DFT results

* CaLa3Co3C3 in Pmmm: r2SCAN heat of formation -0.12 eV atom⁻¹
* RbInO2 in R-3m: HSE06 heat of formation -1.51 eV atom⁻¹
* NaErO2 in C2/c: PBE heat of formation -2.83 eV atom⁻¹
* Mn6Pt9Ga4 in P4/mmm: r2SCAN heat of formation -0.68 eV atom⁻¹